GaN4TaZn2 (space group Pmn21) / DFT (r2SCAN) / bulk modulus: 172 GPa
LaMg5Pt2 (space group Immm) / DFT (r2SCAN) / bulk modulus: 66 GPa
InPt4Rh (space group C2/m) / DFT (r2SCAN) / bulk modulus: 234 GPa
Ir4Sc5Sn (space group P4/mmm) / DFT (r2SCAN) / bulk modulus: 132 GPa
GaNaTe2 (space group I4/mcm) / r2SCAN+rVV10 / bulk modulus: 27 GPa
La4ScSe8Y3 (space group R-3m) / r2SCAN+rVV10 / bulk modulus: 81 GPa
SrCaAgGa (space group Amm2) / DFT (r2SCAN) / bulk modulus: 32 GPa
AsCa6NP2 (space group P21/c) / DFT (r2SCAN) / bulk modulus: 52 GPa
Fe5Sc (space group F-43m) / DFT (r2SCAN) / bulk modulus: 133 GPa
Ge4Pd3 (space group R-3m) / DFT (r2SCAN) / bulk modulus: 121 GPa
NaO7P2Ti (space group P21/c) / r2SCAN+U / bulk modulus: 67 GPa
Al2La5Sb (space group I4/mcm) / DFT (r2SCAN) / bulk modulus: 46 GPa
Ag6CaLa2 (space group P6/mmm) / DFT (r2SCAN) / bulk modulus: 54 GPa
YSc3P3 (space group P213) / DFT (r2SCAN) / bulk modulus: 98 GPa
Pt9RhSn2 (space group P4/mmm) / DFT (r2SCAN) / bulk modulus: 229 GPa
Mn3Ni (space group I4/mmm) / DFT (r2SCAN) / bulk modulus: 110 GPa
Fe4HfZr (space group F-43m) / DFT (r2SCAN) / bulk modulus: 144 GPa
N3TiZr2 (space group I4/mmm) / DFT (r2SCAN) / bulk modulus: 262 GPa
HfMo7 (space group Im-3m) / DFT (r2SCAN) / bulk modulus: 247 GPa
C16H23NO8 (space group P1) / r2SCAN+rVV10 / bulk modulus: 12 GPa
Ga4IrPdSr2 (space group Amm2) / DFT (r2SCAN) / bulk modulus: 61 GPa
Ni4PdAlP (space group P4/mmm) / DFT (r2SCAN) / bulk modulus: 201 GPa
rock-salt NaF (space group Fm-3m) / DFT (r2SCAN) / bulk modulus: 54 GPa [experiment: bulk modulus 48.3 GPa (rock salt, single crystal, 298 K, adiabatic, from single-crystal elastic constants, ultrasonic pulse)]
CaCuGe2O6 (space group P21/c) / DFT (r2SCAN) / bulk modulus: 110 GPa
Hf6In2N (space group Fm-3m) / DFT (r2SCAN) / bulk modulus: 135 GPa
Ba3Mg2Bi4 (space group C2/m) / r2SCAN+rVV10 / bulk modulus: 32 GPa
P3V2W (space group Pmc21) / DFT (r2SCAN) / bulk modulus: 173 GPa
NiRuZr2 (space group P4/mmm) / DFT (r2SCAN) / bulk modulus: 162 GPa
FInO3Te (space group P21/c) / r2SCAN+rVV10 / bulk modulus: 39 GPa
IrPd2Zn4 (space group I4/mmm) / DFT (r2SCAN) / bulk modulus: 153 GPa
BCoW (space group Pnma) / DFT (r2SCAN) / bulk modulus: 357 GPa
GeO6ScTa (space group P42nm) / DFT (r2SCAN) / bulk modulus: 225 GPa